Computed values

Crystal; Symmetry; Functional; Formation energy [eV/atom]
CdMgZnO3; Cmc21; MACE-MPA-0 (machine-learned potential); -1.82
CdZn2Te3; Cmc21; r²SCAN; -0.56
rhombohedral ordered Mg0.4Zn0.6S0.2Se0.8; R3m; r²SCAN; -1.10
tetragonal SnAl2Te; I-42d; BEEF-vdW; -0.09
tetragonal NiCo2Rh; P4mm; SevenNet-l3i5 (machine-learned potential); 0.02
Nb8Ni3Pt; C2/m; MACE-MPA-0 (machine-learned potential); -0.16
monoclinic SnSr3BaS5; Cm; LDA; -1.92
Sc2SiS; R-3m; r²SCAN+rVV10; -1.49